Formula; Space group; System; Method; Remark; Result
Ti₂CuAl₂; R3m; -; EAM (force field); -; "Hill shear modulus 28.32 GPa; aggregate Young's modulus Y (VRH) 76.42 GPa; c11 138.6 GPa; c12 71.77 GPa; c13 53.11 GPa; c33 130.2 GPa"
Ti5C2N3; Immm; -1.5% biaxial strain in the (001) plane; hybrid DFT (HSE06); -; calculated energy band gap 0.00 eV
CsNa2P; R-3m; -; HSEsol; -; cell volume per atom 31.2 Å³/atom
InAlO₃; R3c; -; AM05; -; cell volume per atom 10.3 Å³/atom
CI5NS2; P-1; -; PET-MAD-S 1.6+D3(BJ) (machine-learned potential); doubtful: it relaxed to a cell whose proportions differ from the given one's by over 8%; formation energy from the elements 0.01 eV atom⁻¹
ordered SnSe₀.₇₅Te₀.₂₅; -; 2D form, +0.75% biaxial strain in its plane; DFT-PBEsol; -; calculated Eg^dir 0.624 eV
PuS (plutonium monosulfide); Pm3̄m; -; HSEsol; -; total magnetic moment per atom 2.95 μB/atom
Sr3Nb2O8; R-3m; -; SG4; -; average electron effective mass 0.44 m_0
MnFe4Pt3; Pm; -; hybrid DFT (HSE06); -; total magnetic moment per atom 0.00 μB/atom
ordered AlAs₀.₄Sb₀.₆; R3̄m; -1% uniaxial strain along [0001]; DFT (r2SCAN); -; "density of electronic states g(E) within roughly 0.2 eV on either side of the Fermi level 0.361 states/eV per atom; strain energy 0.630 meV per atom; uniaxial stress (tension positive) -0.989 GPa"
Lu₂SeO₅; Aem2; -; SG4; -; calculated Eg^dir 3.057 eV
Co₂PdFe₉; P4/mmm; -; EAM (force field); -; "c44 115.8 GPa; Poisson's ratio from the Hill-averaged bulk and shear moduli 0.322; longitudinal wave velocity of the polycrystalline aggregate 5.718 km s⁻¹; transverse acoustic velocity vT in polycrystalline form 2.928 km s⁻¹; Debye temperature derived from elastic moduli 429.0 K"